| Formula | System | Functional | Remark | Result |
|---|---|---|---|---|
| polar o-phase (Pca21) Hf0.5Zr0.5O2 (111) film with 5 layers of metal ions and vacuum on both sides | polarization along c, alternating Hf and Zr planes, 2 F⁻ adsorbed on the positive surface and as many O replaced by F on the negative surface per 45 Å² cell | r²SCAN+rVV10 | not checked against measurements; it may have no barrier to the lower form; only metastable | mean bond length of F bound to 2 cations (at the polarization's negative face) 2.17 Å; mean Bader charge of F bound to 2 cations (at the polarization's negative face) -0.78 e; mean bond length of F bound to 3 cations (at the polarization's negative face) 2.26 Å; mean Bader charge of F bound to 3 cations (at the polarization's negative face) -0.81 e; mean bond length of O bound to 2 cations (at the polarization's negative face) 1.98 Å; mean Bader charge of O bound to 2 cations (at the polarization's negative face) -1.25 e |
| unsupported 6-cation-layer HfO2 (001) slab cleaved from the tetragonal P42/nmc phase | each surface loses 2 O per 25 Å² cell and gains 2 F per O lost, hkl referred to a 3.6 × 3.6 × 5.2 Å cell | r²SCAN+rVV10 | not checked against measurements; it may have no barrier to the lower form; only metastable | mean bond length of F bound to 2 cations (at the surface) 2.09 Å; mean Bader charge of F bound to 2 cations (at the surface) -0.74 e; mean bond length of O bound to 2 cations (at the surface) 1.93 Å; mean Bader charge of O bound to 2 cations (at the surface) -1.15 e |
| unsupported 6-cation-layer ZrO2 (110) slab cleaved from the tetragonal P42/nmc phase | each surface loses 2 O per 26 Å² cell and gains 2 F per O lost, hkl referred to a 3.6 × 3.6 × 5.2 Å cell | r²SCAN+rVV10 | not checked against measurements; it may have no barrier to the lower form; only metastable | mean bond length of F bound to 2 cations (at the face with the lower vacuum level) 2.12 Å; mean Bader charge of F bound to 2 cations (at the face with the lower vacuum level) -0.75 e |